Simulation summary

Measurements on Cu on Ga2O3 (β) find a Schottky barrier for electrons of 1.13 eV (n-type, doping 5-8E18 per cm3, e-beam evaporated contact, ideality factor 1.53, I-V). Within r²SCAN+rVV10 with HSE06 band edges, Fm-3m Cu(111) on C2/m Ga2O3(100) (remark: this method failed a lab check: a barrier's change between two metals on one substrate) is found to have an n-type barrier height of 0.560 eV and a p-type barrier height of 3.61 eV.
the interface between Rh (001) and Al₂O₃ (100) (β-gallia structure) was studied in r²SCAN+rVV10 with HSE06 band edges, where its n-type barrier height equals 2.92 eV.